Computed values

## Ba2CoZnN (space group P4/mmm, tetragonal), Zn-site Fe, site fraction 1/6
DFT (PBEsol) results
remark: doubtful
net spin moment of the cell: 2.146 μB

## YTaSe4 (space group C2/c, monoclinic)
DFT-LDA results
remark: doubtful: it includes the strain energy of another functional's geometry
formation energy: -1.14 eV/atom

## Cs2AuH5(100) slab (space group I4mm, tetragonal), 9.3 Å slab
WC results
electron affinity: 1.45 eV

## Ir2Pt2Ni (space group C2/m, monoclinic)
SOGGA results
remark: doubtful: it includes the strain energy of another functional's geometry
formation energy: 0.07 eV/atom

## LaBrI2(001) slab (space group P21/m, monoclinic), 15.0 Å slab
HSE06 hybrid DFT results
surface energy: 0.02 J/m2

## Na2PtS2(100) slab (space group Cmc21, orthorhombic), 5.3 Å slab
r2SCAN+rVV10 results
surface energy: 1.38 J/m2

## Ag3Cu2 (space group I4/mmm, tetragonal)
MEAM (force field) results
volume: 14.8 Å³/atom

## Hf3Zr9Mo3C13F2 (space group P1, triclinic), pair in the close arrangement
DFT (PBEsol) results
density of states within about 0.4 eV of the Fermi level: 0.339 states/eV per atom